Computed values

With DFT (r2SCAN), we obtain for PrNiGe3 (space group Cmmm, orthorhombic) a mean Bader effective charge Q_B of Pr of 1.49 e, a mean Bader effective charge Q_B of Ni of -0.45 e and a mean Bader effective charge Q_B of Ge of -0.35 e.

Calculations on La4Au3Sb8 (space group P-4m2, tetragonal) with r2SCAN+rVV10 yield a mean Bader effective charge Q_B of La of 1.53 e, a mean Bader effective charge Q_B of Au of -0.70 e and a mean Bader effective charge Q_B of Sb of -0.50 e.

Calculations on NaScSn2F8 (space group P-1, triclinic) with r2SCAN+rVV10 yield a mean Bader effective charge Q_B of Na of 0.89 e, a mean Bader effective charge Q_B of Sc of 2.26 e, a mean Bader effective charge Q_B of Sn of 1.61 e and a mean Bader effective charge Q_B of F of -0.80 e.

With DFT (r2SCAN), we obtain for Sr3In2Sn4 (space group C2/m, monoclinic) a mean Bader effective charge Q_B of Sr of 1.37 e, a mean Bader effective charge Q_B of In of -0.13 e and a mean Bader effective charge Q_B of Sn of -0.96 e.

Calculations on K2CuMnCl5 (space group Cmc2_1, orthorhombic) with r2SCAN+U+rVV10 yield a mean Bader effective charge Q_B of K of 0.85 e, a mean Bader effective charge Q_B of Cu of 0.61 e, a mean Bader effective charge Q_B of Mn of 1.45 e and a mean Bader effective charge Q_B of Cl of -0.76 e.

Calculations on Ti3Ru4Ga (space group Pmmm, orthorhombic) with DFT (r2SCAN) yield a mean Bader effective charge Q_B of Ti of 1.46 e, a mean Bader effective charge Q_B of Ru of -1.18 e and a mean Bader effective charge Q_B of Ga of 0.33 e.

With DFT (r2SCAN), we obtain for Sc6PtGe2Se3 (space group C2/m, monoclinic) a mean Bader effective charge Q_B of Sc of 1.64 e, a mean Bader effective charge Q_B of Pt of -1.90 e, a mean Bader effective charge Q_B of Ge of -1.85 e and a mean Bader effective charge Q_B of Se of -1.41 e.

With r2SCAN+U, we obtain for MnVO4 (space group Pc, monoclinic) a mean Bader effective charge Q_B of Mn of 1.90 e, a mean Bader effective charge Q_B of V of 2.35 e and a mean Bader effective charge Q_B of O of -1.06 e.

With DFT (r2SCAN), we obtain for Ba6Pt3Ag (space group P2_1/m, monoclinic) a mean Bader effective charge Q_B of Ba of 1.09 e, a mean Bader effective charge Q_B of Pt of -1.77 e and a mean Bader effective charge Q_B of Ag of -1.25 e.

Calculations on LaEr3S6 (space group P2_1/m, monoclinic) with DFT (r2SCAN) yield a mean Bader effective charge Q_B of La of 1.93 e, a mean Bader effective charge Q_B of Er of 1.99 e and a mean Bader effective charge Q_B of S of -1.31 e.

Calculations on YNi2Rh3 (space group P6/mmm, hexagonal) with DFT (r2SCAN) yield a mean Bader effective charge Q_B of Y of 1.84 e, a mean Bader effective charge Q_B of Ni of -0.12 e and a mean Bader effective charge Q_B of Rh of -0.53 e.

With r2SCAN+U, we obtain for Pb4Fe3O8Cl (space group P4/mmm) a mean Bader effective charge Q_B of Pb of 1.37 e, a mean Bader effective charge Q_B of Fe of 1.86 e, a mean Bader effective charge Q_B of O of -1.29 e and a mean Bader effective charge Q_B of Cl of -0.78 e.

Calculations on GaSi23 (space group Pm-3n) with DFT (r2SCAN) yield a mean Bader effective charge Q_B of Ga of 0.40 e and a mean Bader effective charge Q_B of Si of -0.02 e.

With r2SCAN+rVV10, we obtain for C6H11BrO2 (space group P21/c) a mean Bader effective charge Q_B of C of 0.29 e, a mean Bader effective charge Q_B of H of 0.09 e, a mean Bader effective charge Q_B of O of -1.24 e and a mean Bader effective charge Q_B of Br of -0.20 e.

With DFT (r2SCAN), we obtain for Sc3Ir6Si5 (space group Pmmn) a mean Bader effective charge Q_B of Sc of 1.65 e, a mean Bader effective charge Q_B of Ir of -1.59 e and a mean Bader effective charge Q_B of Si of 0.92 e.

With DFT (r2SCAN), we obtain for SrMg11Zn (space group C2/m, monoclinic) a mean Bader effective charge Q_B of Sr of 1.25 e and a mean Bader effective charge Q_B of Zn of -4.13 e.

With r2SCAN+rVV10, we obtain for Ba3Pd2Bi4 (space group C2/m, monoclinic) a mean Bader effective charge Q_B of Ba of 1.29 e, a mean Bader effective charge Q_B of Pd of -0.74 e and a mean Bader effective charge Q_B of Bi of -0.60 e.

With DFT (r2SCAN), we obtain for Hf2VRu5B2 (space group P4/mbm, tetragonal) a mean Bader effective charge Q_B of Hf of 1.74 e, a mean Bader effective charge Q_B of V of 1.13 e, a mean Bader effective charge Q_B of Ru of -0.77 e and a mean Bader effective charge Q_B of B of -0.37 e.

Calculations on Sr3Cu2Cd2Sb4 (space group P-3m1, trigonal) with r2SCAN+rVV10 yield a mean Bader effective charge Q_B of Sr of 1.42 e, a mean Bader effective charge Q_B of Cu of -0.23 e, a mean Bader effective charge Q_B of Cd of 0.34 e and a mean Bader effective charge Q_B of Sb of -1.12 e.

With DFT (r2SCAN), we obtain for YNiAl2 (space group Cmmm) a mean Bader effective charge Q_B of Y of 1.65 e, a mean Bader effective charge Q_B of Ni of -2.63 e and a mean Bader effective charge Q_B of Al of 0.49 e.

Calculations on NbPd3 (space group P6_3/mmc, hexagonal) with DFT (r2SCAN) yield a mean Bader effective charge Q_B of Nb of 1.50 e and a mean Bader effective charge Q_B of Pd of -0.50 e.

Calculations on RhPt4 (space group I4/m, tetragonal) with DFT (r2SCAN) yield a mean Bader effective charge Q_B of Rh of 0.30 e and a mean Bader effective charge Q_B of Pt of -0.08 e.

Calculations on zinc hexafluoroantimonate (space group P-1, triclinic) with r2SCAN+rVV10 yield a mean Bader effective charge Q_B of Zn of 1.58 e, a mean Bader effective charge Q_B of Sb of 3.40 e and a mean Bader effective charge Q_B of F of -0.70 e.

With DFT (r2SCAN), we obtain for Sc2IrPd3Ge4 (space group P-4m2) a mean Bader effective charge Q_B of Sc of 1.64 e, a mean Bader effective charge Q_B of Ir of -0.98 e, a mean Bader effective charge Q_B of Pd of -0.82 e and a mean Bader effective charge Q_B of Ge of 0.04 e.